La-doped monoclinic HfO$_{2}$ (P21/c) with La on 6.25% of cation sites and charge-compensating vacancies on 1.56% of O sites, clamped to the polar phase's (001) plane at +2% biaxial strain, in its own lowest orientation, one quasi-random Hf30La2O63 cell
functional: r2SCAN+rVV10
mean Z* of La: 4.30 e
mean Z* of Hf: 5.12 e
mean Z* of O: -2.57 e